DFT (r2SCAN) run on hydrogen-terminated silicon (111) surface (one H per topmost atom) after replacing 0.9 hydrogen atoms per square nanometer with bromine, recoil ejection of SiBr from the surface, surface-normal impulse toward the vacuum on all of SiBr, linked to the slab by 3 Si–Si bonds, its Si located 2.26 Å below the uppermost atom, 1.15 nm² cell at 0 K (remark: Bader's method divides the host's own bonds unreliably) finished: Bader charge of the kicked Si (before the kick) = 0.43 e, mean Bader charge of the Si bonded to it (before the kick) = 0.03 e